{"compound": "amorphous InGaZnO4", "system": "O atom (bonded to 1 In, 2 Ga and 1 Zn; to 2 Ga and 1 Zn without the defect; 3.25 Å from the defect) at an O vacancy (charge +2; the missing O was bonded to 1 In, 2 Ga and 1 Zn; nearest metals In at 2.3 Å, Zn at 2.3 Å, Ga at 2.4 Å, Ga at 2.7 Å and Ga at 2.9 Å)", "method": "LAK on r2SCAN geometries", "remark": "such values missed their lab check; a learned potential made the glass; includes a lasting rearrangement of the glass", "quadrupole coupling C_Q of ¹⁷O [MHz]": 2.42}